Crystal & Space group & Case & Functional & Remark & Result \\
\hline
ScNi2Ga & Fm-3m & (110) surface, 4.2 Å film & PBEsol & - & density of states N(E) averaged over approximately E$_{F}$ ± 0.2 eV 0.649 states/eV per atom \\
TiWO$_{4}$ & - & (110) slab, ~7 Å slab cut parallel to the {100} planes of the tetragonal parent structure & WC & - & density of states N(E) averaged over approximately E$_{F}$ ± 0.2 eV 0.334 states/eV per atom \\
Mo$_{2}$NbTiN$_{4}$ & P$\bar{6}$m2 & - & r²SCAN & - & density of states N(E) averaged over approximately E$_{F}$ ± 0.2 eV 0.401 states/eV per atom \\
SnGa$_{2}$Au$_{2}$ & P6$_{3}$/mmc & (0001) surface plane, film 12.8 angstroms in thickness & OFR2 & doubtful & density of states N(E) averaged over approximately E$_{F}$ ± 0.2 eV 0.434 states/eV per atom \\
AlNiPdRh & F$\bar{4}$3m & (110) surface plane, film 6.3 angstroms in thickness & PBEsol & - & density of states N(E) averaged over approximately E$_{F}$ ± 0.2 eV 1.044 states/eV per atom; spin polarization P close to the Fermi level -56.94 %; maximum local spin moment 0.722 μ_B \\
Ti2In2N & R-3m & (10-11) surface, 10.8 Å film & HISS & - & density of states N(E) averaged over approximately E$_{F}$ ± 0.2 eV 0.379 states/eV per atom \\
Ti4AlSnC2 & P-6m2 & (11-20) surface, 7.7 Å film & r²SCAN & - & density of states N(E) averaged over approximately E$_{F}$ ± 0.2 eV 0.621 states/eV per atom \\
BiInO$_{2}$ & R$\bar{3}$m & - & r²SCAN+D3(BJ)-ATM & - & density of states N(E) averaged over approximately E$_{F}$ ± 0.2 eV 0.135 states/eV per atom \\
MnSeF & P3m1 & 2D form, 2-layer & rVV10 & - & density of states N(E) averaged over approximately E$_{F}$ ± 0.2 eV 0.355 states/eV per atom; spin polarization P close to the Fermi level 99.74 %; maximum local spin moment 3.794 μ_B \\
Ga$_{2}$NbTa$_{2}$ & P4/mbm & (100) surface plane, film 13.7 angstroms in thickness & r²SCAN+SOC & - & density of states N(E) averaged over approximately E$_{F}$ ± 0.2 eV 0.554 states/eV per atom \\
Sr3AgIn & - & (001) film, about 11 Å thick ({110} on the underlying tetragonal axes), with Sn for the outermost In & vdW-DF-C09 & doubtful & density of states N(E) averaged over approximately E$_{F}$ ± 0.2 eV 0.714 states/eV per atom \\
Pd2AuSn4 & C2/m & - & r²SCAN & - & density of states N(E) averaged over approximately E$_{F}$ ± 0.2 eV 0.347 states/eV per atom \\
Ni$_{2}$SrGe$_{2}$ & I4/mmm & (101) surface plane, film 7.6 angstroms in thickness & vdW-DF2 & - & density of states N(E) averaged over approximately E$_{F}$ ± 0.2 eV 0.596 states/eV per atom \\
W$_{3}$NbS$_{8}$ & Pm & 2D form, 2-layer & v2-sregTM & - & density of states N(E) averaged over approximately E$_{F}$ ± 0.2 eV 0.291 states/eV per atom \\
Au5Ag & P-62m & - & r²SCAN & - & density of states N(E) averaged over approximately E$_{F}$ ± 0.2 eV 0.277 states/eV per atom \\
Ti$_{3}$SiC & - & (001) slab, ~12 Å thick, indexed on the ordered crystal's axes & HSE06 & - & density of states N(E) averaged over approximately E$_{F}$ ± 0.2 eV 0.530 states/eV per atom \\
SrMg2Sn2 & P4/nmm & - & PBEsol & - & density of states N(E) averaged over approximately E$_{F}$ ± 0.2 eV 0.183 states/eV per atom \\
TiSi & Cmmm & (100) surface, 16.2 Å film & HSEsol & doubtful & density of states N(E) averaged over approximately E$_{F}$ ± 0.2 eV 0.417 states/eV per atom \\
Nb$_{5}$S$_{4}$ & I4/m & - & AM05 & - & density of states N(E) averaged over approximately E$_{F}$ ± 0.2 eV 0.540 states/eV per atom \\
Al$_{5}$Cu$_{4}$Co & C2/m & (100) surface plane, film 5.0 angstroms in thickness & PBEsol & - & density of states N(E) averaged over approximately E$_{F}$ ± 0.2 eV 0.524 states/eV per atom \\
InGa2Sb3 & C2221 & (110) surface, 12.0 Å film & r²SCAN-L & - & density of states N(E) averaged over approximately E$_{F}$ ± 0.2 eV 0.403 states/eV per atom \\
Ga$_{3}$La & C2/m & (001) surface plane, film 20.8 angstroms in thickness & BEEF-vdW & - & density of states N(E) averaged over approximately E$_{F}$ ± 0.2 eV 0.330 states/eV per atom \\
CuPdBaSi & R3m & (11$\bar{2}$0) surface plane, film 6.3 angstroms in thickness & PBEsol & - & density of states N(E) averaged over approximately E$_{F}$ ± 0.2 eV 0.591 states/eV per atom \\
TaPt$_{3}$TeSe$_{7}$ & Pm & 2D form, 2-layer & r²SCAN+D3(BJ) & - & density of states N(E) averaged over approximately E$_{F}$ ± 0.2 eV 0.378 states/eV per atom \\
MoTaN$_{2}$ & P$\bar{3}$m1 & (11$\bar{2}$0) surface plane, film 8.6 angstroms in thickness & PBEsol & - & density of states N(E) averaged over approximately E$_{F}$ ± 0.2 eV 0.479 states/eV per atom \\
Ni$_{3}$IrSe$_{8}$ & P$\bar{3}$m1 & 2D form, 1 monolayer & r²SCAN+D3(BJ) & - & density of states N(E) averaged over approximately E$_{F}$ ± 0.2 eV 0.537 states/eV per atom \\
PdPb2 & I4/mcm & (100) surface, 13.8 Å film & PBEsol & - & density of states N(E) averaged over approximately E$_{F}$ ± 0.2 eV 0.560 states/eV per atom \\
Ag3In & Pmmn & (100) surface, 7.1 Å film & LDA & - & density of states N(E) averaged over approximately E$_{F}$ ± 0.2 eV 0.475 states/eV per atom \\
VNi2Ga & I4/mmm & (100) surface, 3.9 Å film & HSE06 & - & density of states N(E) averaged over approximately E$_{F}$ ± 0.2 eV 0.308 states/eV per atom \\
ZnAu$_{4}$Mg$_{3}$ & P4/mmm & (110) surface plane, film 11.5 angstroms in thickness & r²SCAN & doubtful & density of states N(E) averaged over approximately E$_{F}$ ± 0.2 eV 0.341 states/eV per atom \\
Zn$_{9}$Sc$_{2}$Ca & C2/m & (100) surface plane, film 8.5 angstroms in thickness & r²SCAN & - & density of states N(E) averaged over approximately E$_{F}$ ± 0.2 eV 0.625 states/eV per atom \\
GaHf$_{5}$ & Cmmm & (010) surface plane, film 13.1 angstroms in thickness & r²SCAN+SOC & - & density of states N(E) averaged over approximately E$_{F}$ ± 0.2 eV 1.384 states/eV per atom \\